{"formula": "ordered WS1.5Se0.5", "sg": "P3m1, No. 156", "xc": "GW (G0W0@PBE)", "remark": "doubtful", "calculated electronic band gap [eV]": 1.3}
{"formula": "MgCdSi", "sg": "I-4m2, No. 119", "xc": "PBEsol", "calculated electronic band gap [eV]": 0.0}